Calculated properties

At the r2SCAN level, tetragonal Ba$_{4}$SnTe$_{5}$ [I4] shows a powder SHG coefficient of 21.5 pm/V, a d$_{max}$ for E(2ω) ∥ E(ω) of 40.5 pm/V and a Miller δ of 0.123 pm/V.
At the r2SCAN+rVV10 level, rhombohedral CrSiSe$_{3}$ [R$\bar{3}$] shows a vibrational free energy F$_{vib}$ at T = 50 K of 39 meV atom⁻¹, a vibrational free energy F$_{vib}$ at T = 100 K of 36 meV atom⁻¹, a vibrational free energy F$_{vib}$ at T = 200 K of 19 meV atom⁻¹, a vibrational free energy F$_{vib}$ at T = 298 K of -7 meV atom⁻¹, a vibrational free energy F$_{vib}$ at T = 600 K of -130 meV atom⁻¹ and a vibrational free energy F$_{vib}$ at T = 1000 K of -351 meV atom⁻¹.
At the r2SCAN+rVV10 level, CuC2N3 [Cmcm] shows an average phonon frequency of the Cu atoms of 148 cm-1, an average phonon frequency of the C atoms of 842 cm-1 and an average phonon frequency of the N atoms of 615 cm-1.
At the PBEsol + SOC level, B2 WMo [Pm-3m] shows a phonon cutoff energy of 33 meV.
At the r2SCAN+rVV10 level, In2VTe4 [P-3m1] shows a root-mean-square displacement of In along one axis at 0 K of 0.043 angstrom, a root-mean-square displacement of V along one axis at 0 K of 0.047 angstrom and a root-mean-square displacement of Te along one axis at 0 K of 0.041 angstrom.
At the r2SCAN level, monoclinic SrBiF$_{7}$ [P2$_{1}$/m] shows a root-mean-square displacement of Sr along one axis at 0 K of 0.043 angstrom, a root-mean-square displacement of Bi along one axis at 0 K of 0.030 angstrom and a root-mean-square displacement of F along one axis at 0 K of 0.068 angstrom.
According to r2SCAN, monoclinic Sr$_{2}$PtTiO$_{6}$ [P2$_{1}$/c] has a root-mean-square displacement of Sr along one axis at 0 K of 0.041 angstrom, a root-mean-square displacement of Pt along one axis at 0 K of 0.024 angstrom, a root-mean-square displacement of Ti along one axis at 0 K of 0.038 angstrom and a root-mean-square displacement of O along one axis at 0 K of 0.058 angstrom.
At the r2SCAN + SOC level, n-type conduction in triclinic LaBN$_{2}$ [P$\bar{1}$] shows a Seebeck coefficient (1e+18 cm⁻³ doping, 300 K) of -592 μV/K, a Seebeck coefficient (1e+19 cm⁻³ doping, 300 K) of -395 μV/K, a Seebeck coefficient (1e+20 cm⁻³ doping, 300 K) of -205 μV/K and a Seebeck coefficient (1e+21 cm⁻³ doping, 300 K) of -66 μV/K.
At the r2SCAN+rVV10 level, hexagonal La$_{3}$CuSiSe$_{7}$ [P6$_{3}$] shows a highest lattice vibrational frequency of 452 cm-1, a highest long-wavelength LO phonon frequency ω$_{LO}$ of 449 cm-1, a mean vibrational frequency of 152 cm-1, a Debye temperature from the mean lattice vibrational frequency of 292 K, a maximum phonon gap of 168 cm-1 and a zero-point vibrational energy (ZPVE) of 28.3 meV atom⁻¹.
According to r2SCAN, filled skutterudite Fe$_{4}$CeP$_{12}$ has a hole Fröhlich coupling constant of 0.324, a stabilisation energy of the hole polaron of 12 meV, a polaron mass for holes of 0.87 m₀ and a mean energy of the longitudinal polar phonons of 37 meV.
At the r2SCAN level, trigonal dysprosium oxysulfide [P$\bar{3}$m1] shows an average phonon frequency of the Dy atoms of 140 cm-1, an average phonon frequency of the O atoms of 424 cm-1 and an average phonon frequency of the S atoms of 247 cm-1.
At the r2SCAN and HSE06 level, tetragonal Na$_{5}$Gd$_{4}$Si$_{4}$O$_{16}$F [I$\bar{4}$] (remark: signs depend on the cell's orientation) shows an e14 coefficient of -0.07 C/m², an e15 coefficient of -0.01 C/m², an e31 coefficient of -0.20 C/m² and an e36 coefficient of -0.20 C/m².
At the r2SCAN + SOC level, n-type conduction in tetragonal Ag$_{2}$AuAsS$_{4}$ [I$\bar{4}$] (remark: The undoped crystal's own electrons and holes change the coefficient by 10 μV/K or more up to 10¹⁸ per cm³ at 600 K and up to 10¹⁹ at 900 K, and the second set's often at heavier doping and lower temperature too. Those values hang on the gap, and on giving electrons and holes the same relaxation time. r2SCAN usually makes a gap too narrow. HSE06 gives these bands a gap of 0.83 eV) shows a Seebeck coefficient (1e+18 cm⁻³ doping, 900 K) of -89 μV/K, a Seebeck coefficient (1e+19 cm⁻³ doping, 900 K) of -110 μV/K and a Seebeck coefficient (1e+20 cm⁻³ doping, 900 K) of -95 μV/K.
According to r2SCAN + SOC, monoclinic BaSb$_{2}$ [P2$_{1}$/m] (remark: The undoped crystal's own electrons and holes change the coefficient by 10 μV/K or more up to 10²⁰ per cm³ at 300 K, up to 10²⁰ at 600 K and up to 10²⁰ at 900 K, and the second set's often at heavier doping and lower temperature too. Those values, of which some even have their sign reversed, hang on the overlap, and on giving electrons and holes the same relaxation time. r2SCAN can close a real gap) has an undoped σ/τ along the least conducting axis at 300 K of 6.2 ×10¹⁸ per Ω m s, an undoped σ/τ along the least conducting axis at 600 K of 7.0 ×10¹⁸ per Ω m s and an undoped σ/τ along the least conducting axis at 900 K of 9.0 ×10¹⁸ per Ω m s.
At the r2SCAN+rVV10 and r2SCAN level, monoclinic Cu(C$_{4}$H$_{4}$N$_{2}$)(SCN) [P2$_{1}$] shows a maximum e$_{33}$ over all directions of 0.25 C/m², a largest longitudinal piezoelectric modulus d of 6.0 pC/N, a largest shear piezoelectric modulus d of 13.1 pC/N, a hydrostatic charge coefficient d$_{h}$ (absolute value) of 5.4 pC/N, a largest longitudinal piezoelectric voltage constant of 137 mV m/N and a maximum thickness-mode electromechanical coupling coefficient k_t² of 2.7 %.
According to r2SCAN + SOC, holes in the valence band of tetragonal Cu$_{2}$BeSiS$_{4}$ [I$\bar{4}$2m] has a Seebeck coefficient (1e+18 cm⁻³ doping, 300 K) of 558 μV/K, a Seebeck coefficient (1e+19 cm⁻³ doping, 300 K) of 362 μV/K, a Seebeck coefficient (1e+20 cm⁻³ doping, 300 K) of 181 μV/K and a Seebeck coefficient (1e+21 cm⁻³ doping, 300 K) of 68 μV/K.
At the r2SCAN level, cubic MnPdTe [F$\bar{4}$3m] shows a density of states at the Fermi energy including spin-orbit interaction of 0.03 per eV per atom.
At the HSE06 + SOC level, holes in K3Ta(O2)4 [I-42m] (remark: The holes are so heavy that they may hop rather than move in bands, which the calculation assumes) shows a peak τ-scaled power factor σS²/τ at 300 K of 11 ×10¹⁰ W/(m K² s), a peak τ-scaled power factor σS²/τ at 600 K of 12 ×10¹⁰ W/(m K² s) and a peak τ-scaled power factor σS²/τ at 900 K of 11 ×10¹⁰ W/(m K² s).
According to r2SCAN, Hf$_{2}$AlN MAX phase has a pressure derivative of the highest mode frequency of 4.2 cm-1/GPa, a Grüneisen constant of the highest-frequency vibration of 1.30, a min. Grüneisen γ (modes ≥ 50 cm-1) of 1.18 and a bulk modulus (K) of 166 GPa.
At the r2SCAN + SOC level, hexagonal terbium trihydride (remark: The undoped crystal's own electrons and holes change the coefficient by 10 μV/K or more up to 10¹⁹ per cm³ at 300 K, up to 10¹⁹ at 600 K and up to 10²⁰ at 900 K, and the second set's often at heavier doping and lower temperature too. Those values hang on the gap, and on giving electrons and holes the same relaxation time. r2SCAN can close a real gap. In the DFT code and without spin-orbit coupling, HSE06 gives these bands a gap of 0.27 eV) shows a relaxation-time-normalized electrical conductivity of the undoped crystal parallel to the a axis at 300 K of 0.65 ×10¹⁸ per Ω m s, a relaxation-time-normalized electrical conductivity of the undoped crystal parallel to the a axis at 600 K of 1.9 ×10¹⁸ per Ω m s, a relaxation-time-normalized electrical conductivity of the undoped crystal parallel to the a axis at 900 K of 3.4 ×10¹⁸ per Ω m s, an intrinsic electrical conductivity in the c direction divided by the relaxation time at 300 K of 0.68 ×10¹⁸ per Ω m s, an intrinsic electrical conductivity in the c direction divided by the relaxation time at 600 K of 1.9 ×10¹⁸ per Ω m s and an intrinsic electrical conductivity in the c direction divided by the relaxation time at 900 K of 3.5 ×10¹⁸ per Ω m s.
According to r2SCAN+rVV10, rhombohedral Y$_{4}$AgBiS$_{8}$ [R3m] (temp. 600 K) has a median MFP of heat-carrying phonons of 23 nm, a median group velocity v$_{g}$ of the heat carriers of 1.8 km/s and a median lifetime of heat-carrying phonons of 8.7 ps.
At the r2SCAN level, orthorhombic strontium lutetium oxide [Pnma] (temp. 300 K) shows a phonon thermal conductivity of 6.1 W m⁻¹ K⁻¹, a κ$_{L}$ (isotopically pure) of 6.1 W m⁻¹ K⁻¹, a κ$_{lat}$ (grain size 100 nm) of 4.2 W m⁻¹ K⁻¹, a lattice thermal diffusivity of 2.4 mm²/s, a C$_{V}$ per unit volume of 2.49 MJ/(m³ K) and a heat-capacity-weighted anharmonic phonon linewidth as a percentage of frequency of 2.2.
At the r2SCAN level, rhombohedral Sc$_{2}$Zr$_{5}$O$_{13}$ [R3] shows a maximum thickness-shear electromechanical coupling coefficient k² of 0.2 %, a maximum effective transverse piezoelectric coefficient e$_{31}$,f of 0.24 C/m² and a maximum thin-film energy harvesting figure of merit of 0.21 GPa.
At the r2SCAN level, β-hafnium molybdate shows a root-mean-square displacement of Hf along one axis at 0 K of 0.028 angstrom, a root-mean-square displacement of Mo along one axis at 0 K of 0.034 angstrom and a root-mean-square displacement of O along one axis at 0 K of 0.060 angstrom.